We ran r²SCAN on InPt5Si (space group P4/mmm) and found that its frequency-pressure slope of the highest phonon mode is 3.4 cm-1/GPa, its Grüneisen parameter of the highest-frequency mode is 2.03, its lowest mode Grüneisen constant from 50 cm-1 upwards is 2.03 and its volumetric elastic modulus is 221 GPa.